Simulation summary

zinc blende NbN(110) slab, t_film = 16.8 Å by PBE => E_surf 0.33 J/m^2
orthorhombic CaCl2 (space group Pnnm), (010) surface, 19.2 Å film by HSE06@PBE => E_vac − E_VBM 8.81 eV
SnSSe, sheet by HSE06@PBE (remark: doubtful) => E_vac − E_VBM 6.89 eV
Sc2InN3 (scandium indium nitride) (space group No. 71), (010) surface plane, t_film = 6.8 Å by PET-MAD-S 1.6 (machine-learned potential) => E_surf 1.23 J/m^2